Computed values

Within r2SCAN+DMFT at 600 K with a fixed double counting, paramagnetic, with an assumed rate for phonons, rhombohedral Fe5HfSb4Ta3 in R3m (double counting: fixed, bands: r2scan, kelvin: 600) is found to have a resistivity at 600 K by DMFT of 1583 μΩ cm.
tetragonal Fe3Te in P4/nmm (double counting: fixed, bands: r2scan, kelvin: 600) was studied in r2SCAN+DMFT at 600 K with a fixed double counting, paramagnetic, with an assumed rate for phonons, where its resistivity at 600 K by DMFT equals 215 μΩ cm.